When the surface step MoO<sub>2</sub>Br<sub>2</sub>* + SiH<sub>3</sub>* → MoO<sub>2</sub>Br* + SiH<sub>3</sub>Br* on the silicon-terminated (110) face of Mo<sub>5</sub>Si<sub>3</sub> is calculated with rev-vdW-DF2 (remark: a much lower path may exist; further bonds break past the saddle), the breaking Mo-Br bond distance at the TS is 2.60 Å, the Br-Si separation at the saddle point for the nascent bond is 3.18 Å, the imaginary frequency of the transition state (magnitude, rigid slab) is 70 cm⁻¹, the net QTAIM charge on the adsorbate in the transition state is -1.88 e and the ZPE correction to E<sub>a</sub>,fwd is -0.06 eV.